compound & symmetry & functional & result \\
\hline
PdPt$_5$Sn$_8$ & P2/m, No. 10 & GGA-PBEsol & average distance between Pt and its 8 nearest neighbours 2.764 Å; average distance between Pd and its 8 nearest neighbours 2.771 Å \\
Al$_8$CuGd$_2$Ge$_4$Pt & C2/m, No. 12 & GGA-PBEsol & average distance between Pt and its 8 nearest neighbours 2.516 Å; average distance between Cu and its 8 nearest neighbours 2.478 Å \\